Cd2SeTe (space group I-42d) / HSE06 / theoretical band gap 1.4 eV